First-principles data

According to LDA, boron-doped ZrO2 in the polar Pca2_1 phase, B on 12.5% of cation sites with compensating V_O on 3.12% of O sites (no applied stress, one SQS realization with cell contents Zr28B4O62) (remark: not checked against measurements; the polar phase is strongly distorted) has a bulk modulus (Voigt–Reuss–Hill average) of 179 GPa and a Hill-averaged shear modulus of 76 GPa.

At the r²SCAN+rVV10 level, monoclinic (P21/c) ZrO2 with Y on 3.12% of the cation sites, Ga on 3.12% of the cation sites and compensating vacancies on 1.56% of the O sites (stress-free, one quasi-random Zr30YGaO63 cell) (remark: not checked against measurements) shows a bulk modulus (Voigt–Reuss–Hill average) of 166 GPa and a Hill-averaged shear modulus of 85 GPa.

According to r²SCAN+rVV10, potassium-doped ZrO2 in the polar Pca2_1 phase, K on 6.25% of cation sites with compensating V_O on 4.69% of O sites (no applied stress, one SQS realization with cell contents Zr30K2O61) (remark: not checked against measurements; a more distorted form of the stress-free polar phase is lower) has a bulk modulus (Voigt–Reuss–Hill average) of 183 GPa and a Hill-averaged shear modulus of 90 GPa.

At the r2SCAN level, dysprosium-doped HfO2 in the polar Pca2_1 phase, Dy on 6.25% of cation sites with compensating V_O on 1.56% of O sites (no applied stress, one SQS realization with cell contents Hf30Dy2O63) (remark: not checked against measurements) shows a bulk modulus (Voigt–Reuss–Hill average) of 212 GPa and a Hill-averaged shear modulus of 107 GPa.

According to r²SCAN+rVV10, Ti-doped m-ZrO2 (P21/c), 25 cat% Ti (no applied stress, one SQS realization with cell contents Zr24Ti8O64) (remark: not checked against measurements) has a bulk modulus (Voigt–Reuss–Hill average) of 154 GPa and a Hill-averaged shear modulus of 79 GPa.

At the r²SCAN+rVV10 level, (La, Ta) co-doped monoclinic ZrO2 (P21/c) with 6.25% La and 6.25% Ta on the cation sites (no applied stress, one SQS realization with cell contents Zr28La2Ta2O64) (remark: not checked against measurements) shows a bulk modulus (Voigt–Reuss–Hill average) of 145 GPa and a Hill-averaged shear modulus of 85 GPa.

At the r2SCAN level, O-deficient orthorhombic Pca2_1 Hf0.25Zr0.75O2 with uncompensated vacancies on 1.56% of the O sites (no applied stress, one SQS realization with cell contents Zr24Hf8O63) (remark: not checked against measurements) shows a bulk modulus (Voigt–Reuss–Hill average) of 206 GPa and a Hill-averaged shear modulus of 108 GPa.

According to PBEsol, polar orthorhombic (Pca21) ZrO2 with Ge on 3.12% of the cation sites and uncompensated vacancies on 3.12% of the O sites (stress-free, one quasi-random Zr31GeO62 cell) (remark: not checked against measurements) has a bulk modulus (Voigt–Reuss–Hill average) of 189 GPa and a Hill-averaged shear modulus of 94 GPa.

At the r²SCAN+rVV10 level, lutetium-doped Hf0.5Zr0.5O2 in the polar Pca2_1 phase, Lu on 12.5% of cation sites with compensating V_O on 3.12% of O sites (no applied stress, one SQS realization with cell contents Hf14Zr14Lu4O62) (remark: not checked against measurements) shows a bulk modulus (Voigt–Reuss–Hill average) of 213 GPa and a Hill-averaged shear modulus of 93 GPa.

At the LDA level, Si,Ti-codoped polar orthorhombic HfO2 (Pca2₁) with 3.12% Si and 3.12% Ti on the cation sites (no applied stress, one SQS realization with cell contents Hf30SiTiO64) (remark: not checked against measurements) shows a bulk modulus (Voigt–Reuss–Hill average) of 211 GPa and a Hill-averaged shear modulus of 107 GPa.

At the LDA level, the polar o-phase of HfO2 (space group Pca2_1) doped with V at 12.5% of cation sites and charge-balanced by vacancies on 3.12% of cation sites (no applied stress, one SQS realization with cell contents Hf27V4O64) (remark: not checked against measurements) shows a bulk modulus (Voigt–Reuss–Hill average) of 180 GPa and a Hill-averaged shear modulus of 86 GPa.

At the r²SCAN+rVV10 level, tin-doped monoclinic Hf0.5Zr0.5O2, S.G. P21/c, 6.25% cation-site doping, 3.12% of O sites vacant and uncompensated (no applied stress, one SQS realization with cell contents Hf15Zr15Sn2O62) (remark: not checked against measurements) shows a bulk modulus (Voigt–Reuss–Hill average) of 168 GPa and a Hill-averaged shear modulus of 87 GPa.

At the r²SCAN+rVV10 level, ZrO2:Ta,N (P21/c monoclinic) with 3.12% cation-site Ta and 1.56% anion-site N (no applied stress, one SQS realization with cell contents Zr31TaO63N) (remark: not checked against measurements) shows a bulk modulus (Voigt–Reuss–Hill average) of 175 GPa and a Hill-averaged shear modulus of 93 GPa.

At the r²SCAN+rVV10 level, gadolinium- and germanium-doped Pca2_1 Hf0.5Zr0.5O2 with the two dopants on 12.5% and 6.25% of the cation sites respectively and 3.12% of the O sites vacant for charge compensation (no applied stress, one SQS realization with cell contents Hf13Zr13Gd4Ge2O62) (remark: not checked against measurements) shows a bulk modulus (Voigt–Reuss–Hill average) of 198 GPa and a Hill-averaged shear modulus of 83 GPa.

According to HSE06, the polar o-phase of ZrO2 (space group Pca2_1) doped with Nb at 12.5% of cation sites and charge-balanced by vacancies on 3.12% of cation sites (no applied stress, one SQS realization with cell contents Zr27Nb4O64) (remark: not checked against measurements) has a bulk modulus (Voigt–Reuss–Hill average) of 146 GPa and a Hill-averaged shear modulus of 92 GPa.

According to r²SCAN+rVV10, La,Y-codoped m-HfO2 (P21/c), 6.25% La and 6.25% Y per cation site, compensating V_O on 3.12% of O sites (no applied stress, one SQS realization with cell contents Hf28La2Y2O62) (remark: not checked against measurements) has a bulk modulus (Voigt–Reuss–Hill average) of 172 GPa and a Hill-averaged shear modulus of 91 GPa.